At the HSE06@PBE level, a neutral O vacancy (next to 1 Ga and 3 In) in InGaZnO4 (space group R3m) (28-atom cell) shows a calculated HOMO-LUMO energy gap ΔE_HL of 0.981 eV.

At the HSE06@PBE level, InAlO₃(112̄0) surface (space group R3m) (6.5 Å film) shows a calculated smallest direct gap of 3.261 eV.

According to GGA-PBEsol, Au-site Ag in PdAu (space group R3̄m) (1 in 16) (remark: doubtful) has a DOS within ~0.4 eV of E_F of 0.645 states/eV per atom.

At the PBE0@PBE level, ZnHgSSe(112̄0) surface (space group R3m) (6.1 Å film) shows an EA of 3.73 eV.

According to GGA-PBE, Zr₂Co₂BiSb (space group P4̄m2) has a largest normal-mode wavenumber at the simulation cell's Brillouin-zone center of 246.5 cm^-1 and an excess enthalpy over a mechanical mixture of F4̄3m ZrCoBi and F4̄3m ZrCoSb of 3.489 meV atom⁻¹.

According to GGA-PBEsol, Pb4GeSeTe4 (space group R3m) has an E_form of -0.33 eV/atom.

At the DFT-LDA level, CoCuAl₂ (space group Cmmm) shows a B_0 of 145 GPa.

At the PET-OMat-S (machine-learned potential) level, Sn₂Si₃Ge₅ (space group C2) shows an E_form of 0.05 eV/atom.

At the GGA-PBEsol level, AgAl₃ (space group Cmmm) shows a length of lattice vector a of 5.780 Å, a b-axis length of 8.055 Å and a c lattice constant of 2.809 Å.

According to PET-OMat-S+D3(BJ) (machine-learned potential), a two-dimensional structure of delta-GaSe (space group P6₃mc) (2 layers) has a cleavage energy E_cl of 0.30 J m-2.

According to GGA-PBE, the (111) surface of diamond (C) (4.1 Å film, hydrogen-capped) (remark: doubtful) has a calculated band gap E_g of 5.08 eV. Experiment gives bulk C (diamond, Fd-3m) a band gap of 5.33 eV (indirect).

At the GGA-PBE level, NbW₂Mo₂(010) surface (space group Cm) (4.5 Å film) shows a DOS within ~0.2 eV of E_F of 1.187 states/eV per atom.

At the GFN1-xTB (tight binding) level, W-site Sb in W₂MoNbS₈ (space group P6̄m2) (1 in 6) (remark: doubtful: it relaxed to a cell whose proportions differ from the given one's by over 8%) shows a DOS within ~0.4 eV of E_F of 0.336 states/eV per atom.

According to GGA-PBEsol, InAlPAs(112̄0) surface (space group R3m) (6.2 Å film) has an EA of 4.81 eV.

At the r²SCAN level, epsilon-AuSn₂ (remark: doubtful: it includes the strain energy of another functional's geometry) shows an E_form of -0.09 eV/atom. Measurements on it find a formation enthalpy of -42.43 kJ/mol (ε, 273 K).

According to non-SCC DFTB+LJ (tight binding), a two-dimensional structure of BN (space group P6̄m2) (1 layer) (remark: doubtful: it includes the strain energy of another functional's geometry) has a cleavage energy E_cl of 0.54 J m-2.